DFT results

Sn3Ge4C (#156), -2.25% biaxial strain in the (10-10) plane, other dimensions held by GGA-PBE -> mean nearest-neighbour (NN) spacing 2.382 Å, shortest Ge–neighbor distance in the first coordination shell 2.018 Å, largest Ge–ligand distance in the first coordination shell 2.637 Å
W4SSe7 (#6), +2.4% shear strain between [010] and [001] by PBE+D3(BJ) -> mean nearest-neighbour (NN) spacing 2.502 Å, shortest Se–neighbor distance in the first coordination shell 2.530 Å, largest Se–ligand distance in the first coordination shell 2.543 Å
TaVO4 (#31), on the lattice of TaNbO4 by GGA-PBEsol -> mean nearest-neighbour (NN) spacing 1.936 Å, average distance from the V site to its 6 nearest neighbors 2.043 Å
SrCuOSe (#63), on the lattice of SrCuOS by GGA-PBEsol -> mean nearest-neighbour (NN) spacing 2.135 Å, Se-site bond distance averaged over the first neighbor shell 2.277 Å
HfMoS4 (#187), on the lattice of WMoS4 by r2SCAN+D3(BJ) -> mean nearest-neighbour (NN) spacing 2.429 Å, average distance from the Hf site to its 6 nearest neighbors 2.460 Å
ScIn3N4 (#221), -4.5% biaxial strain in the (001) plane, other dimensions held by GGA-PBEsol -> mean nearest-neighbour (NN) spacing 2.203 Å, shortest N–neighbor distance in the first coordination shell 2.203 Å, largest N–ligand distance in the first coordination shell 2.307 Å
NaMnAsO4 (Pnma), +3.6% shear strain between [010] and [100] by GGA-PBE (remark: not the ground state) -> mean nearest-neighbour (NN) spacing 1.865 Å, shortest As–neighbor distance in the first coordination shell 1.703 Å, largest As–ligand distance in the first coordination shell 1.740 Å
ZrTiSi2 (Pmn21), +1.6% biaxial strain in the (010) plane, other dimensions held by GGA-PBE -> mean nearest-neighbour (NN) spacing 2.577 Å, shortest Zr–neighbor distance in the first coordination shell 2.742 Å, largest Zr–ligand distance in the first coordination shell 2.965 Å